Simulation summary

When BeTe (space group P4₂/mnm, tetragonal) (at 4 GPa) is calculated with DFT-HSE06, the calculated smallest direct gap is 2.769 eV. Experiment gives BeTe (zinc blende, F-43m) at ambient pressure a smallest direct gap of 4.1 eV (300 K, optical reflection).
We ran vdW-DF2 on PbSi₇C₈ (space group F4̄3m, cubic) and found that its shear modulus (Hill average) is 150.1 GPa, its Young's modulus (Hill average) is 346.3 GPa, its elastic constant C11 is 319.6 GPa, its elastic constant C12 is 90.49 GPa and its elastic constant C44 is 179.8 GPa.
We ran DFT-r2SCAN on ZrTiO₄ (space group Pmc2₁, orthorhombic) and found that its lowest optical phonon at the zone centre (negative if imaginary) is 32.15 cm⁻¹, its mean lattice thermal conductivity at 300 K is 3.199 W/(m K) and its mean lattice thermal conductivity at 300 K with a single isotope of each element is 3.204 W/(m K).
We ran DFT-HSE06 on hcp Ag (space group P63/mmc) (+6.75% shear strain between [0001] and [11-20]) and found that its calculated band gap is 0.00 eV. In experiments on unstrained Ag (Fm-3m), the band gap is 0 eV (a metal, no gap).
When ScZr₃ (space group P4/mmm, tetragonal) is calculated with DFT-HSE06 (remark: without LO-TO splitting), the highest zone-center phonon is 169 cm⁻¹.
We ran DFT-PBEsol on Ir₂PtCuAl₂ (space group C2, monoclinic) and found that its formation energy is -0.49 eV per atom.
We ran DFT-PBEsol on ScO₂ (space group P1̄, triclinic) and found that its density of states within about 0.2 eV of the Fermi level is 0.315 states/eV per atom.
When BaPtN (space group P42/mmc) is calculated with DFT-HSE06, the density of states within about 0.2 eV of the Fermi level is 0.236 states/eV per atom.
We ran PET-MAD-S 1.6 (machine-learned potential) on Sc₂SSe₂ (space group C2/m, monoclinic) and found that its bulk modulus is 52 GPa.
When BeCd4Se5 (space group I-4) (at 2 GPa) is calculated with DFT-PBEsol (remark: doubtful), the static dielectric constant is 10.5.
We ran DFT-HSE06 on Na2CdSnTe4 (space group I-4) and found that its calculated band gap is 1.96 eV.
When KTl₂Br₃ (space group Immm, orthorhombic) is calculated with DFT (LDA), the volume is 33.2 Å³ per atom.